First-principles data

* hexagonal La<sub>2</sub>B<sub>3</sub>Br (space group P-6m2), relaxed using the r2SCAN functional: HSE06 + Boltzmann transport with a constant mean free path (remark: the same calculation in r2SCAN missed its lab check; the mean Hall coefficient's sign depends on the scattering that is assumed) ordinary R<sub>H</sub> (B ∥ a, B → 0, 295 K) -8.00 ×10⁻¹⁰ m³/C, low-field ordinary Hall coefficient R<sub>H</sub> at 295 K for B ∥ c 6.77 ×10⁻¹⁰ m³/C, orientationally averaged weak-field ordinary Hall coefficient at 295 K -3.08 ×10⁻¹⁰ m³/C
* cleavage of the SbH(SiH<sub>3</sub>)–H bond in gas-phase SbH<sub>2</sub>(SiH<sub>3</sub>): B2GP-PLYP-D3(BJ)//ωB97X-D3(BJ) (remark: not checked against measurements) bond dissociation energy at 0 K 2.68 eV
* a-HfO<sub>2</sub>/a-InGa<sub>3</sub>Zn<sub>2</sub>O<sub>8</sub> stack, In atom (bonded to 6 O at 2.03 to 2.48 Å; 3.9 Å from the defect's centre; 3.6 Å into the amorphous InGa3Zn2O8 from the interface) at C on O's site with added H (charge +3; 0.7 Å into the amorphous InGa3Zn2O8 from the interface) in a stack: HSE06 ΔSCF (remark: atoms' shifts narrowly missed their lab check; one small model of the interface; includes a wider rearrangement of the stack; atoms move off their sites; a lower structure may be missing) In 3d core-electron binding energy shift (ΔCEBE), zeroed at the interior average of the amorphous InGa<sub>3</sub>Zn<sub>2</sub>O<sub>8</sub> film without the defect 0.47 eV
* Langmuir–Hinshelwood step cyclo[C(C)CHCHCHCH](a) + O(a) → cyclo[C(C)CCHCHCH](a) + OH(a) over Ir(211): harmonic transition-state theory on optB88-vdW//rev-vdW-DF2 (remark: the same calculation in rev-vdW-DF2 missed its lab check on barriers; the barrier may be too low, as DFT didn't follow the whole path) log₁₀(k<sub>1</sub>/s⁻¹), forward step, per site with θ = 1 for each adsorbed reactant, T = 200 °C -3.3, log₁₀(k<sub>1</sub>/s⁻¹), forward step, per site with θ = 1 for each adsorbed reactant, T = 300 °C -0.4, log₁₀(k<sub>1</sub>/s⁻¹), forward step, per site with θ = 1 for each adsorbed reactant, T = 400 °C 1.6, log10 k<sub>b</sub> (s⁻¹ per site, unit coverages) at 300 °C 1.9